r2SCAN predicts that the neutral V(Pt) defect in tetragonal Fe2 Ni4 Pd1 Pt1 (P4/mmm) (periodic cell with 32 atoms) has an electronic DOS in a window of about ±0.4 eV centered on the Fermi energy of 0.603 states/eV per atom, a spin polarization ratio near the Fermi energy of -53.73 %, a total spin magnetic moment of the cell of 40.68 Bohr magnetons and a largest single-site spin moment (m_max) of 3.364 Bohr magnetons.
v2-sregTM gives the Ag(Ti) defect (site 5 of 5) in monoclinic Si8 Ti5 Zr3 (Pm) (Ag doping level: 20%) an electronic DOS in a window of about ±0.4 eV centered on the Fermi energy of 0.513 states/eV per atom.
r2SCAN predicts that the neutral V(Ag) defect (next to 3 Ag, 3 Ir and 8 Sc) in rhombohedral Ag3 Ir1 Sc4 (R-3m) (periodic cell with 32 atoms) has an electronic DOS in a window of about ±0.4 eV centered on the Fermi energy of 0.711 states/eV per atom.
HSE06 gives the neutral V(Ge) defect in cubic Ge1 In1 Na1 (F-43m) (periodic cell with 24 atoms) an electronic DOS in a window of about ±0.4 eV centered on the Fermi energy of 0.116 states/eV per atom.
PBEsol gives the Li(Ge) defect in diamond-cubic Ge (Fd-3m) (Li doping level: 1.85%) an electronic DOS in a window of about ±0.4 eV centered on the Fermi energy of 0.131 states/eV per atom.
LDA gives tetragonal In1 Mg8 (I4/mmm) an electronic DOS in a window of about ±0.4 eV centered on the Fermi energy of 0.367 states/eV per atom.
r2SCAN gives the Lu(Sr) defect in monoclinic Ca1 N4 Sr1 (C2) (on 1 of 4 sublattice sites) an electronic DOS in a window of about ±0.4 eV centered on the Fermi energy of 0.428 states/eV per atom.
r2SCAN gives La2Co3Ir (R-3m) an electronic DOS in a window of about ±0.4 eV centered on the Fermi energy of 1.256 states/eV per atom and a maximum phonon frequency at Γ (simulation cell) of 207.6 cm^-1.
r2SCAN predicts that the Hf(Sc) defect in cubic C1 Sc6 Si2 (Fm-3m) (on 1 of 24 sublattice sites) has an electronic DOS in a window of about ±0.4 eV centered on the Fermi energy of 0.876 states/eV per atom.
OFR2 predicts that tetragonal Al3 Ir1 Pt2 (I4/mmm) has an electronic DOS in a window of about ±0.4 eV centered on the Fermi energy of 0.229 states/eV per atom.
MVS gives Sn substituting for Ti in L12 TiPt3 (Pm-3m) (25% Sn) an electronic DOS in a window of about ±0.4 eV centered on the Fermi energy of 0.465 states/eV per atom.
PBEsol gives Hg substituting for In (9-fold site) in Sr2In3 (C2/m) (1 in 18) an electronic DOS in a window of about ±0.4 eV centered on the Fermi energy of 0.759 states/eV per atom.
PBEsol gives the Cd(Al) defect (5-fold site) in tetragonal Al3 Au1 La2 Zn4 (P-4m2) (on 1 of 12 sublattice sites) an electronic DOS in a window of about ±0.4 eV centered on the Fermi energy of 0.505 states/eV per atom.
PBEsol gives TaNb2Si2 (P4/mbm) an electronic DOS in a window of about ±0.4 eV centered on the Fermi energy of 0.554 states/eV per atom, a VRH shear modulus G of 124.6 GPa, a VRH Young's modulus of 312.8 GPa, a C11 of 378.0 GPa, a C12 of 149.9 GPa and a C13 of 137.6 GPa.
r2SCAN+rVV10 predicts that the neutral V(Hf) defect in tetragonal Ag1 Au1 Hf1 (I4mm) (periodic cell with 27 atoms) has an electronic DOS in a window of about ±0.4 eV centered on the Fermi energy of 0.360 states/eV per atom.
rev-vdW-DF2 gives a vanadium dopant on a Nb site (next to 3 Se and 3 Te) in trigonal Nb1 Se2 Te2 W1 (P3m1) (V doping level: 16.7%) an electronic DOS in a window of about ±0.4 eV centered on the Fermi energy of 0.448 states/eV per atom, a spin polarization ratio near the Fermi energy of -2.42 % and a largest single-site spin moment (m_max) of 1.100 Bohr magnetons.
r2SCAN+SOC gives Pd9Au2Ag (P4/mmm) an electronic DOS in a window of about ±0.4 eV centered on the Fermi energy of 1.148 states/eV per atom.
r2SCAN predicts that trigonal Co2 Ir1 Ti3 (P-3m1) has an electronic DOS in a window of about ±0.4 eV centered on the Fermi energy of 0.575 states/eV per atom, a spin polarization ratio near the Fermi energy of 59.14 %, a VRH shear modulus G of 90.74 GPa, a VRH Young's modulus of 234.6 GPa, a C11 of 314.2 GPa and a C12 of 130.2 GPa.
AM05 predicts that the neutral Sc(i) defect in tetragonal Al4 Sc1 Ti2 (I4/mmm) (periodic cell with 28 atoms) has an electronic DOS in a window of about ±0.4 eV centered on the Fermi energy of 0.824 states/eV per atom.
PBEsol gives the Al(Mg) defect in orthorhombic La1 Mg2 Pd1 (Cmcm) (on 1 of 12 sublattice sites) an electronic DOS in a window of about ±0.4 eV centered on the Fermi energy of 0.563 states/eV per atom.
PBEsol gives the Sn(Pd) defect in rhombohedral Pd3 Te8 (R-3) (on 1 of 9 sublattice sites) an electronic DOS in a window of about ±0.4 eV centered on the Fermi energy of 0.533 states/eV per atom.
PBEsol gives the neutral O(i) defect in tetragonal Au1 V1 (P4/nmm) (periodic cell with 32 atoms) an electronic DOS in a window of about ±0.4 eV centered on the Fermi energy of 1.016 states/eV per atom.
PBEsol predicts that the Bi(Ge) defect in orthorhombic Cu2 Fe1 Ge1 Se4 (Fmm2) (on 1 of 4 sublattice sites) has an electronic DOS in a window of about ±0.4 eV centered on the Fermi energy of 0.429 states/eV per atom, a spin polarization ratio near the Fermi energy of -8.50 %, a total spin magnetic moment of the cell of 0.265 Bohr magnetons and a largest single-site spin moment (m_max) of 3.011 Bohr magnetons.
WC predicts that cubic O1 Ta1 (Pm-3m) has an electronic DOS in a window of about ±0.4 eV centered on the Fermi energy of 0.332 states/eV per atom.
r2SCAN gives the neutral Sc(Y) defect in trigonal N3 Sc2 Y1 (P-3m1) (periodic cell with 24 atoms) an electronic DOS in a window of about ±0.4 eV centered on the Fermi energy of 0.015 states/eV per atom.
LDA predicts that the Ga(Mg) defect (site 1 of 4) in tetragonal Al1 In2 Mg9 (P4/mmm) (on 1 of 36 sublattice sites) has an electronic DOS in a window of about ±0.4 eV centered on the Fermi energy of 0.392 states/eV per atom.
AM05 predicts that the neutral Si(Ta) defect in orthorhombic Si8 Ta2 Ti1 Zr1 (Amm2) (periodic cell with 36 atoms) has an electronic DOS in a window of about ±0.4 eV centered on the Fermi energy of 0.380 states/eV per atom.
HSE06 gives trigonal Cr8 Ga1 Ta3 (P3m1) an electronic DOS in a window of about ±0.4 eV centered on the Fermi energy of 0.448 states/eV per atom.
r2SCAN predicts that triclinic Ga2 Pt2 Sn1 Y2 (P1) has an electronic DOS in a window of about ±0.4 eV centered on the Fermi energy of 0.454 states/eV per atom and an energy relative to the composition-weighted average of Y2Pt2Ga3 and Y2Pt2Sn3 in their C2/m forms of -0.908 meV per atom.
PBEsol predicts that Cd substituting for Pd (next to 7 Au, 3 Cu and 2 Pd) in Pd2Au2Cu (C2/m) (12.5% Cd) (remark: doubtful: the average over energy may be far from the value at the Fermi level itself, and can even change the other way) has an electronic DOS in a window of about ±0.4 eV centered on the Fermi energy of 0.439 states/eV per atom.
r2SCAN gives the Cu(Mn) defect in AlB2-type MnB2 (on 1 of 8 sublattice sites) an electronic DOS in a window of about ±0.4 eV centered on the Fermi energy of 0.193 states/eV per atom, a spin polarization ratio near the Fermi energy of 30.84 %, a total spin magnetic moment of the cell of 4.29 Bohr magnetons and a largest single-site spin moment (m_max) of 3.249 Bohr magnetons.
PBEsol predicts that orthorhombic Ga8 La2 Ni1 (Cmmm) has an electronic DOS in a window of about ±0.4 eV centered on the Fermi energy of 0.423 states/eV per atom.